Calculated properties

La on the Hf sublattice paired with a missing O atom at the 180° ferroelectric domain wall on (010) in polar orthorhombic (Pca2₁) Hf0.5Zr0.5O2, with the tetragonal pattern kept and the polar layers in register, cations ordered in planes that alternate along c, charge +1, defect at (0, 0, 0) and (0.25, -0.25, -0.25) of the non-polar parent's cell, 3-fold O site, one defect per 53 Å² of wall, wall moving with oxygen staying in its cation tetrahedron by PBEsol on r2SCAN+rVV10 geometries (remark: not checked against measurements) -> barrier for the same area of wall without the defect 0.127 eV
O vacancy at the 180° domain boundary on the (100) plane in polar Pca2₁ Hf0.5Zr0.5O2, with the tetragonal pattern reversed and the polar layers in register, cations ordered in planes that alternate along c, charge +2, defect at (0.25, 0.75, 0.25) of the non-polar parent's cell, 3-fold O site, one defect per 51 Å² of wall, wall moving with oxygen crossing the cation plane by r2SCAN on r2SCAN+rVV10 geometries (remark: not checked against measurements) -> barrier for the same area of wall without the defect 0.105 eV
Al in place of Hf at the head-to-tail 90° domain wall on (011) in polar orthorhombic (Pca21) HfO2, a twin that exchanges b and c, by the operation (a,c,b), charge -1, defect at (0, 0, 0) of the non-polar parent's cell, one defect per 74 Å² of wall, wall moving with oxygen staying in its cation tetrahedron by PBEsol on r2SCAN+rVV10 geometries (remark: not checked against measurements) -> barrier for the same area of wall without the defect 0.079 eV
N in place of O at the 180° domain wall on (100) in polar orthorhombic (Pca21) HfO2, with the tetragonal pattern kept and the polar layers in register, charge -1, defect at (0.25, 0.75, 0.25) of the non-polar parent's cell, 3-fold O site, one defect per 51 Å² of wall, wall moving with oxygen staying in its cation tetrahedron by HSE06 on r2SCAN+rVV10 geometries (remark: not checked against measurements; depends on the cell's width) -> barrier for the same area of wall without the defect 0.337 eV
Al in place of Hf at the 180° domain wall on (010) in polar orthorhombic (Pca21) Hf0.5Zr0.5O2, with the tetragonal pattern kept and the polar layers in register, cations ordered in planes that alternate along c, charge -1, defect at (0, 0, 0) of the non-polar parent's cell, one defect per 53 Å² of wall, wall moving with oxygen staying in its cation tetrahedron by r2SCAN on r2SCAN+rVV10 geometries (remark: not checked against measurements) -> barrier for the same area of wall without the defect 0.158 eV
Y in place of Hf at the 180° domain wall on (010) in polar orthorhombic (Pca21) HfO2, with the tetragonal pattern kept and the polar layers in register, charge -1, defect at (0, 0, 0) of the non-polar parent's cell, one defect per 53 Å² of wall, wall moving with oxygen staying in its cation tetrahedron by HSE06 on r2SCAN+rVV10 geometries (remark: not checked against measurements) -> barrier for the same area of wall without the defect 0.254 eV
N impurity replacing O at the 180° DW on (100) in the polar o-phase (Pca2_1) of Hf0.5Zr0.5O2, with the tetragonal pattern kept and the polar layers in register, cations ordered in planes that alternate along c, charge -1, defect at (0.25, 0.25, 0.25) of the non-polar parent's cell, 4-fold O site, one defect per 51 Å² of wall, wall moving with oxygen staying in its cation tetrahedron by LDA on r2SCAN+rVV10 geometries (remark: not checked against measurements; depends on the cell's width) -> barrier for the same area of wall without the defect 0.293 eV